DFT results

Calculations on V_O with NH added near the GeO2/Ge(001) interface (0.4 Å into the amorphous GeO2 from interface 1) with DFT-r2SCAN (remark: one site in one model; not checked against measurements) yield a binding energy (positive if bound) relative to a free NH radical, charge 0 before and after of 4.78 eV, an Eb(NH) relative to the isolated NH radical, Eb > 0 if bound, EF = EV of Ge of 4.78 eV, an Eb relative to an isolated NH radical (positive if bound), EF at midgap of Ge of 4.78 eV and a NH-radical binding energy, positive if bound, Fermi level at the conduction-band bottom of Ge of 4.78 eV.

Calculations on a NH-decorated O vacancy near the interface of monoclinic HfO2(001) on an amorphous SiO2 layer (0.2 Å into the monoclinic HfO2 from interface 1) with DFT-r2SCAN (remark: one site in one model; not checked against measurements) yield a binding energy (positive if bound) relative to a free NH radical, charge +1 before and after of 4.96 eV, a binding energy (positive if bound) relative to a free NH radical, charge 0 before and after of 6.82 eV and a binding energy (positive if bound) relative to a free NH radical (Fermi level at the CBM of monoclinic HfO2) of 6.71 eV.